Computed values

Cr₂Ti₃ [R3̄m, rhombohedral] / DFT (PBEsol) / density of states within about 0.2 eV of the Fermi level 1.018 states/eV per atom
Ba₃Ni₂O₅ [Cmmm, orthorhombic] / BEEF-vdW / density of states within about 0.2 eV of the Fermi level 0.518 states/eV per atom / spin polarisation near the Fermi level -58.41 % / largest spin moment on one atom 0.343 μB